Simulation summary

We ran PET-OMAD-S (machine-learned potential) on cubic Ta₄Ge₃C in P4̄3m and found that its formation energy from the elements is 0.68 eV/atom.
We ran r2SCAN on hexagonal Co-Ag compound Co₃Ag in P6̄m2 (remark: doubtful: it includes the strain energy of another functional's geometry) and found that its formation energy from the elements is 0.27 eV/atom.
We ran PBE on orthorhombic ordered Hf₀.₅Ti₀.₅Si₂ in Amm2 and found that its formation energy from the elements is -0.55 eV/atom.
We ran PET-OMat-S (machine-learned potential) on orthorhombic Ta-Mo-Co compound TaMoCo₂ in Cmmm and found that its formation energy from the elements is -0.04 eV/atom.
We ran MACE-MPA-0 (machine-learned potential) on monoclinic SnCSi₂O₈ in Pm and found that its formation energy from the elements is -1.73 eV/atom.
We ran PET-MAD-S 1.6 (machine-learned potential) on Hf4S6TeSe in Pm (remark: doubtful: it includes the strain energy of another functional's geometry) and found that its formation energy from the elements is -1.68 eV/atom.
When orthorhombic rubidium indium iron fluoride (RbIn₂FeF₁₀) in Pmma is calculated with PBE+U, the formation energy from the elements is -2.84 eV/atom.
We ran PBEsol on ScGaN2 in Fd-3m and found that its formation energy from the elements is -1.10 eV/atom.
When monoclinic Co-Ni-Al compound Co₂Ni₅Al₇ in P2/m is calculated with LDA, the formation energy from the elements is -0.70 eV/atom.
We ran rev-vdW-DF2 on In2SbI in P-6m2 and found that its formation energy from the elements is -0.13 eV/atom.
We ran PBE+D3(BJ) on rhombohedral InSb₃Se₆ in R3m and found that its formation energy from the elements is -0.33 eV/atom.
We ran MS2 on tetragonal tungsten molybdenum titanium silicide (W₂MoTi₃Si₃) in I4mm (remark: doubtful: it includes the strain energy of another functional's geometry) and found that its formation energy from the elements is -0.17 eV/atom.
When orthorhombic ordered Ga₀.₅Al₀.₅As in Pmc2₁ is calculated with MACE-MPA-0 (machine-learned potential), the formation energy from the elements is -0.42 eV/atom.
When In4PSb3 in P3m1 is calculated with PBEsol, the formation energy from the elements is -0.06 eV/atom.
When trigonal tungsten molybdenum chromium nitride (W₂MoCrN₄) in P3̄m1 is calculated with LDA (remark: doubtful), the formation energy from the elements is -1.01 eV/atom.
When rhombohedral chromium iron oxide (CrFe₃O₆) in R3 is calculated with PBE, the formation energy from the elements is -1.42 eV/atom.
We ran PBEsol on monoclinic Na₃YCl₆ in P2₁/c and found that its formation energy from the elements is -2.06 eV/atom.
When fluorite CaF₂ is calculated with SevenNet-0 (machine-learned potential), the formation energy from the elements is -3.90 eV/atom. In the lab, it shows a formation enthalpy of -1228 kJ/mol, or -4.2425 eV/atom (298 K).
We ran PBEsol on tetragonal lanthanum sodium tantalum oxide (LaNaTa₂O₇) in I4̄m2 and found that its formation energy from the elements is -3.00 eV/atom.
When orthorhombic ruthenium nickel germanide (Ru₅Ni₃Ge₄) in Pmm2 is calculated with SevenNet-l3i5 (machine-learned potential), the formation energy from the elements is -0.17 eV/atom.
We ran MACE-MPA-0 (machine-learned potential) on orthorhombic W-Mn compound WMn in Cmmm and found that its formation energy from the elements is 0.10 eV/atom.
We ran r2SCAN on tetragonal potassium lanthanum tin oxide (KLaSn₂O₆) in P4/mmm and found that its formation energy from the elements is -2.41 eV/atom.
When hexagonal Ti-In compound TiIn in P6̄m2 is calculated with PBE, the formation energy from the elements is -0.02 eV/atom.
We ran vdW-DF-cx on PtGe2 in I4/mmm (remark: doubtful: it includes the strain energy of another functional's geometry) and found that its formation energy from the elements is 0.00 eV/atom.
When tetragonal PbTiO₃ is calculated with PBE (remark: doubtful: it includes the strain energy of another functional's geometry), the formation energy from the elements is -2.27 eV/atom. Measurements on it find a formation enthalpy of -1145.2 kJ/mol (tetragonal, 298 K).
When orthorhombic zirconium tantalum silicide (ZrTa₃Si₄) in Pmm2 is calculated with SCAN (remark: doubtful: it includes the strain energy of another functional's geometry), the formation energy from the elements is -0.26 eV/atom.
We ran MS2 on trigonal TaMoSe₃Te in P3m1 (remark: doubtful: it includes the strain energy of another functional's geometry) and found that its formation energy from the elements is -0.59 eV/atom.
We ran r2SCAN+D3(BJ)+SOC on trigonal tungsten molybdenum nitride (W₂MoN₃) in P3m1 (remark: doubtful: it includes the strain energy of another functional's geometry) and found that its formation energy from the elements is -0.16 eV/atom.
When Ti2SiGe in C2/m is calculated with RPBE, the formation energy from the elements is -0.46 eV/atom.
We ran SevenNet-l3i5 (machine-learned potential) on layered perovskite Sr₂RuO₄ in I4/mmm and found that its formation energy from the elements is -2.08 eV/atom.
When W2MoO9 in Cmmm is calculated with r2SCAN (remark: doubtful: it includes the strain energy of another functional's geometry), the formation energy from the elements is -2.18 eV/atom.
When cubic perovskite RbGeI₃ is calculated with LDA, the formation energy from the elements is -1.20 eV/atom.